Computed values

- Ta((CH3)3CN)(N(CH3)2)3(NH3) adsorbed on N-terminated ε-TaN(10-11): r2SCAN+rVV10//rev-vdW-DF2 (remark: the same calculation in rev-vdW-DF2 missed its lab check) energy of formation from Ta(s), CH$_4$(g), NH$_3$(g) and H$_2$(g) 4.14 eV
- Al(acac) adsorbed on Ru(10-11), acac: acetylacetonate: r2SCAN+rVV10//rev-vdW-DF2 (remark: the same calculation in rev-vdW-DF2 missed its lab check) energy of formation from Al(s), CH$_4$(g), H$_2$O(g) and H$_2$(g) 1.66 eV
- Al(CH3CH(CH2)CH3)(acac) adsorbed on Al-terminated θ-CuAl2(001), acac: acetylacetonate: rev-vdW-DF2 (remark: this method missed its lab check) energy of formation from Al(s), CH$_4$(g), H$_2$O(g) and H$_2$(g) 4.19 eV
- chlorine substituting for oxygen in amorphous indium gallium zinc oxide (In:Ga:Zn = 1:2:1), at an O site originally bonded to Ga at 1.84 Å, Zn at 1.88 Å, Ga at 1.88 Å, Fermi level at the conduction band minimum, against ½Cl2 and ½O2: r2SCAN meta-GGA (remark: a learned potential made the glass; not checked against measurements; one site in one model; may include the glass's own relaxation) defect formation energy, q = +1 1.95 eV
- CCN adsorbed on the Si-terminated Mo$_3$Si(110) surface: optB88-vdW//rev-vdW-DF2 (remark: the same calculation in rev-vdW-DF2 missed its lab check) ΔE$_f$ (vs. CH$_4$(g), NH$_3$(g), H$_2$(g)) 3.88 eV
- adsorbed CH$_2$CHCH$_2$ on Co/Si-terminated CoSi$_2$(110): rev-vdW-DF2 (remark: this method missed its lab check) E$_{form}$ using CH$_4$ gas and H$_2$ gas as references 2.15 eV
- Mo(cyclo[C(CHCH$_3$)CHCHCHCHCH]) adspecies on the (110) surface of molybdenum: r2SCAN+rVV10//rev-vdW-DF2 (remark: the same calculation in rev-vdW-DF2 missed its lab check) formation energy E$_f$ with respect to solid molybdenum and gaseous CH$_4$ and H$_2$ 6.92 eV
- W(CH$_3$)$_3$(ads) on Si-terminated WSi$_2$(112), tetragonal phase: rev-vdW-DF2 (remark: this method missed its lab check; some starts fell apart, so it may be short-lived) formation energy E$_f$ with respect to solid tungsten and gaseous CH$_4$ and H$_2$ 2.63 eV
- adsorbed CHCHCHCCHCHC on Rh(211): r2SCAN+rVV10//rev-vdW-DF2 (remark: the same calculation in rev-vdW-DF2 missed its lab check; the slab's lower magnetic state isn't used) E$_{form}$ using CH$_4$ gas and H$_2$ gas as references 6.44 eV
- SiHCl2 adsorbed on Si-terminated C54-TiSi2(111): r2SCAN+rVV10//rev-vdW-DF2 (remark: the same calculation in rev-vdW-DF2 missed its lab check) ΔE$_f$ (vs. HCl(g), SiH$_4$(g), H$_2$(g)) -2.29 eV
- O interstitial in amorphous In-Ga-Zn-O (In:Ga:Zn = 2:1:1), at a site where it rests at charge 0 as a peroxide ion, with O bonded to Ga at 1.87 Å, In at 2.22 Å, and O bonded to Zn at 2.12 Å, In at 2.13 Å, In at 2.50 Å, Fermi level at the conduction band minimum, against ½O2: HISS (remark: a learned potential made the glass; not checked against measurements, and a related check on crystals missed; one site in one model; includes a lasting rearrangement of the glass) defect formation energy, q = -2 -1.69 eV
- Al(CH3CH(CH3)O) adsorbed on Al-terminated γ-TiAl(110): r2SCAN+rVV10//rev-vdW-DF2 (remark: the same calculation in rev-vdW-DF2 missed its lab check; the slab's lower magnetic state isn't used) energy of formation from Al(s), CH$_4$(g), H$_2$O(g) and H$_2$(g) 0.62 eV